DFT results

| Crystal | Space group | Method | Result |
|---|---|---|---|
| CuLiNp$_{2}$O$_{2}$Te$_{2}$ | P-4m2, tetragonal | r²SCAN shifted to the HSE06 gap | theoretical E$_{onset}$ − E$_{g}$ 0.08 eV; direct absorption onset at α = 10 μm⁻¹ 2.70 eV; direct absorption coefficient at 589 nm 0.00 per μm; photovoltaic efficiency limit of a 0.5 μm film from direct optical transitions 12.8 % |
| Au$_{2}$Ba$_{2}$In | C2/c, monoclinic | DFT (r2SCAN) | Ba 5p orbital occupancy per atom 6.0; normalized first moment of the occupied Ba 5p projected density of states about E$_{F}$ -14.17 eV; Au 5d orbital occupancy per atom 9.8; normalized first moment of the occupied Au 5d projected density of states about E$_{F}$ -4.57 eV; In 5s orbital occupancy per atom 1.6; normalized first moment of the occupied In 5s projected density of states about E$_{F}$ -5.24 eV |
| C$_{9}$H$_{10}$HoNO$_{9}$ | P-1, triclinic | r²SCAN+rVV10 | effective valence band density of states (300 K) 1.7e+21 per cm³; E(VB) − E(VB−1) 0.09 eV |
| Al$_{2}$Ba | Fd-3m, cubic | DFT (r2SCAN) | volume 26 Å³/atom |
| β-uranium(V,VI) oxide | - | r²SCAN+U | elastic constant C$_{11}$ 260 GPa; elastic constant C$_{12}$ 151 GPa; elastic constant C$_{13}$ -0.6 GPa; elastic constant C$_{22}$ 386 GPa; elastic constant C$_{23}$ 28.1 GPa; elastic constant C$_{33}$ 418 GPa |
| GeLa$_{2}$Pd$_{4}$Sb$_{3}$ | P-4m2, tetragonal | DFT (r2SCAN) | La 5d orbital occupancy per atom 2.1; normalized first moment of the occupied La 5d projected density of states about E$_{F}$ -2.41 eV; La 4f orbital occupancy per atom 0.2; normalized first moment of the occupied La 4f projected density of states about E$_{F}$ -1.70 eV; Pd 4d orbital occupancy per atom 9.3; normalized first moment of the occupied Pd 4d projected density of states about E$_{F}$ -3.49 eV |
| MnN$_{3}$Sr$_{2}$ | P-1, triclinic | DFT (r2SCAN) | splitting between the top valence band and the next same-spin band 0.87 eV |
| ordered Ge$_{0.4375}$Si$_{0.5625}$ | P1, triclinic | r²SCAN shifted to the HSE06 gap | static index of refraction (electronic only) 3.49; electronic dielectric constant 12.2; refractive index at 589 nm 4.09; Δn (long-wavelength limit) 0.005; Δn(589 nm) 0.017; direct absorption onset at α = 1 μm⁻¹ 2.32 eV |
| La2Ni3Ir | R-3m | DFT (r2SCAN) | unscreened Drude plasma frequency ħω_p 3.52 eV; position of the lowest plasmon resonance 12.83 eV; quasi-static Q$_{LSPR}$ (−ε$_{1}$/ε$_{2}$) at 633 nm 0.07; solar absorptivity of the opaque material 41 %; luminous transmittance of a 10 nm thick film 23 %; spectral width of the hyperbolic regime 0.00 eV |
| AsFrSe$_{3}$ | P2$_{1}$, monoclinic | r²SCAN with spin–orbit coupling | spin splitting of the valence band 120 meV; conduction-band spin splitting Δ$_{c}$ 31 meV |
| CrH2 | I4/mmm | DFT (r2SCAN) | shortest Cr–H distance 1.87 angstrom |
| FeGe$_{2}$Sr | P2$_{1}$/m, monoclinic | DFT (r2SCAN) | bulk resistivity times mean free path along the axis where the product is largest 87.6 ×10⁻¹⁶ Ω m² |
| Nb$_{3}$Ni$_{2}$Pt$_{3}$ | Immm, orthorhombic | DFT (r2SCAN) | ε″ (interband, 3 eV) 19; ε″ (interband, 5 eV) 11 |
| Cu$_{2}$Er$_{2}$O$_{5}$ | Pna2$_{1}$, orthorhombic | DFT (r2SCAN) | bulk modulus 138 GPa |
| ordered BaZn$_{2}$In$_{0.5}$Ga$_{1.5}$ | P-4m2, tetragonal | DFT (r2SCAN) | ε″ (interband, 0.5 eV) 32; ε″ (interband, 0.75 eV) 24; ε″ (interband, 1 eV) 23; ε″ (interband, 1.25 eV) 23; ε″ (interband, 1.5 eV) 19; ε″ (interband, 2 eV) 17 |
| AgNiPt$_{2}$ | R3m, rhombohedral | DFT (r2SCAN) | principal EFG component V$_{zz}$ at the Ni site -1.96 ×10²¹ V/m²; Ni quadrupolar asymmetry parameter η$_{Q}$ 0.00; Ni quadrupolar coupling constant C$_{Q}$ (absolute value) 7.67 MHz; Ni NQR frequency ν$_{NQR}$ (highest line) 3.84 MHz; principal EFG component V$_{zz}$ at the Ag site -2.71 ×10²¹ V/m²; Ag quadrupolar asymmetry parameter η$_{Q}$ 0.00 |
| Ba2Mg3In4 | Cmce | DFT (r2SCAN) | principal EFG component V$_{zz}$ at the Ba site -2.23 ×10²¹ V/m²; Ba quadrupolar asymmetry parameter η$_{Q}$ 0.31; Ba quadrupolar coupling constant C$_{Q}$ (absolute value) 12.7 MHz; Ba NQR frequency ν$_{NQR}$ (highest line) 6.46 MHz |
| BaGa$_{2}$O$_{3}$S | Imm2, orthorhombic | hybrid DFT (HSE06) | theoretical E$_{g}$ 4.4 eV |
| C$_{5}$H$_{5}$Cl$_{2}$CuNO | P2$_{1}$/c, monoclinic | r²SCAN+rVV10 | effective mass of electrons 21.00 m₀ |
| Ge$_{2}$HgS$_{4}$ | I4/m, tetragonal | r²SCAN+rVV10 | Hg 5d orbital occupancy per atom 10; centroid of the occupied Hg 5d PDOS (E$_{VBM}$ = 0) -4.49 eV; Ge 4s orbital occupancy per atom 1.2; centroid of the occupied Ge 4s PDOS (E$_{VBM}$ = 0) -10.16 eV; Ge 4p orbital occupancy per atom 2.1; S 3p orbital occupancy per atom 4.5 |
| As$_{2}$Pd$_{2}$Sm | I4/mmm, tetragonal | DFT (r2SCAN) | elastic constant C$_{11}$ 156 GPa; elastic constant C$_{12}$ 82.8 GPa; elastic constant C$_{13}$ 105 GPa; elastic constant C$_{33}$ 162 GPa; elastic constant C$_{44}$ 41.9 GPa; elastic constant C$_{66}$ 30.6 GPa |
| MgScSn$_{2}$ | P4/mmm, tetragonal | DFT (r2SCAN) | CIE 1976 lightness 82; a* value 1; b* 4; C* 4 |
| CaPd$_{3}$Si$_{2}$ | P6/mmm, hexagonal | DFT (r2SCAN) | CIE 1976 lightness 76; a* value 4; b* 8; C* 9 |
| EuI$_{3}$In | Cmcm, orthorhombic | r²SCAN+rVV10 | shortest Eu–I distance 3.20 angstrom; shortest In–I distance 3.39 angstrom |
| Ta3VB8 | P6/mmm | DFT (r2SCAN) | Ta 5d PDOS at E$_{F}$ (states/eV/Ta atom) 0.58; V 3d PDOS at E$_{F}$ (states/eV/V atom) 1.29; B 2p PDOS at E$_{F}$ (states/eV/B atom) 0.11 |
| Cl$_{8}$Hg$_{2}$NaTl | P-1, triclinic | r²SCAN+rVV10 | average partial charge on sodium by Bader partitioning 0.88 e; average partial charge on thallium by Bader partitioning 1.39 e; average partial charge on mercury by Bader partitioning 0.94 e; average partial charge on chlorine by Bader partitioning -0.52 e |
| ordered BaTe$_{0.5}$S$_{0.5}$ | Pmmn, orthorhombic | r²SCAN+rVV10 | theoretical E$_{g}$ 1.9 eV |
| C$_{10}$H$_{22}$Cl$_{4}$Se$_{2}$Sn | C2/c, monoclinic | r²SCAN+rVV10 | avg. Bader vol. (Sn) 13.8 Å³; avg. Bader vol. (C) 9.1 Å³; avg. Bader vol. (H) 6.5 Å³; avg. Bader vol. (Se) 25.2 Å³; avg. Bader vol. (Cl) 31.8 Å³ |
| In$_{4}$LaPd$_{2}$Sr | Amm2, orthorhombic | DFT (r2SCAN) | G-modulus 25.3 GPa; Young's modulus 67.1 GPa; Poisson ratio (ν) 0.33; mass per unit volume 7.71 g/cm^3; inverse volume compressibility 61.9 GPa; universal anisotropy index (5G_V/G$_{R}$ + K$_{V}$/K$_{R}$ − 6) 1.2 |
| La6Bi2SbTe3 | C2/m | r²SCAN+rVV10 | average partial charge on lanthanum by Bader partitioning 1.54 e; average partial charge on bismuth by Bader partitioning -1.62 e; average partial charge on antimony by Bader partitioning -1.73 e; average partial charge on tellurium by Bader partitioning -1.42 e |
| Ga$_{4}$Y | P2$_{1}$/m, monoclinic | DFT (r2SCAN) | density of electronic states at ε$_{F}$ 0.23 per eV per atom |
| NbRh$_{6}$Sc | P-6m2, hexagonal | DFT (r2SCAN) | Nb quadrupolar coupling constant C$_{Q}$ (absolute value) 5.35 MHz; Nb NQR frequency ν$_{NQR}$ (highest line) 0.892 MHz |